We ran PBE on rock-salt InN in Fm-3m and found that its Hill shear modulus is 95.98 GPa, its Hill-averaged Young's modulus is 240.3 GPa, its elastic stiffness c11 is 253.9 GPa, its elastic stiffness c12 is 115.3 GPa, its elastic stiffness c44 is 119.4 GPa and its Poisson's ratio (Hill) is 0.252.
When TmFe2In in Fm-3m is calculated with PET-OMat-S (machine-learned potential), the Hill shear modulus is 27.66 GPa, the Hill-averaged Young's modulus is 70.90 GPa, the elastic stiffness c11 is 65.31 GPa, the elastic stiffness c12 is 48.53 GPa, the elastic stiffness c44 is 57.88 GPa and the Poisson's ratio (Hill) is 0.282.
When InAl2Bi3 in P3m1 (on the lattice of InAl2Sb3) is calculated with PET-OMat-S (machine-learned potential), the Hill shear modulus is 16.16 GPa, the Hill-averaged Young's modulus is 44.23 GPa, the elastic stiffness c11 is 80.28 GPa, the elastic stiffness c12 is 45.06 GPa, the elastic stiffness c13 is 40.89 GPa and the elastic stiffness c33 is 91.40 GPa.
When Pt2Ni2GeSi3 in Pm is calculated with MACE-MPA-0 (machine-learned potential), the Hill shear modulus is 66.40 GPa and the Hill-averaged Young's modulus is 174.6 GPa.
When In2AlP2As in P-3m1 is calculated with PET-MAD-S 1.6 (machine-learned potential), the Hill shear modulus is 43.49 GPa, the Hill-averaged Young's modulus is 110.8 GPa, the elastic stiffness c11 is 139.2 GPa, the elastic stiffness c12 is 54.74 GPa, the elastic stiffness c13 is 54.09 GPa and the elastic stiffness c33 is 130.0 GPa.
We ran PET-OMAD-S (machine-learned potential) on In₂Ga₅N₂Sb₅ in Cm (remark: doubtful: it relaxed to a cell whose proportions differ from the given one's by over 8%) and found that its Hill shear modulus is 19.72 GPa and its Hill-averaged Young's modulus is 53.37 GPa.
When ordered In₀.₅Ga₀.₅Sb in Cm is calculated with PET-MAD-S 1.6 (machine-learned potential), the Hill shear modulus is 24.28 GPa and the Hill-averaged Young's modulus is 61.68 GPa.
When cubic barium chloride in Fm3̄m is calculated with PBEsol, the Hill shear modulus is 13.13 GPa, the Hill-averaged Young's modulus is 34.86 GPa, the elastic stiffness c11 is 56.78 GPa, the elastic stiffness c12 is 22.14 GPa and the elastic stiffness c44 is 10.90 GPa.
We ran MACE-MPA-0+D3(BJ) (machine-learned potential) on ordered Ga₀.₅Al₀.₅Sb in P4̄m2 and found that its Hill shear modulus is 26.13 GPa, its Hill-averaged Young's modulus is 68.18 GPa, its elastic stiffness c11 is 101.2 GPa, its elastic stiffness c12 is 26.39 GPa, its elastic stiffness c13 is 47.32 GPa and its elastic stiffness c33 is 78.41 GPa.
We ran PET-OMat-S (machine-learned potential) on CdMg₆Se₃Te₄ in R3m and found that its Hill shear modulus is 13.21 GPa, its Hill-averaged Young's modulus is 35.47 GPa, its elastic stiffness c11 is 58.15 GPa, its elastic stiffness c12 is 28.36 GPa, its elastic stiffness c13 is 25.18 GPa and its elastic stiffness c33 is 64.45 GPa.
We ran PBE+D3 on 3C-gallium phosphide and found that its Hill shear modulus is 49.35 GPa, its Hill-averaged Young's modulus is 123.4 GPa, its elastic stiffness c11 is 127.9 GPa, its elastic stiffness c12 is 59.69 GPa and its elastic stiffness c44 is 63.25 GPa. Experimentally, it has a shear modulus of 56.5 GPa, a Young's modulus of 140 GPa, a C11 of 143.9 GPa (zinc blende), a C12 of 62.53 GPa (zincblende, single crystal, 300 K, n-type, 1-8e16 cm-3) and a C44 of 70.5 GPa (single crystal, 298 K).
When CsAlO2 in Fd-3m is calculated with LAK, the Hill shear modulus is 55.55 GPa, the Hill-averaged Young's modulus is 141.7 GPa, the elastic stiffness c11 is 142.7 GPa, the elastic stiffness c12 is 86.53 GPa and the elastic stiffness c44 is 87.51 GPa.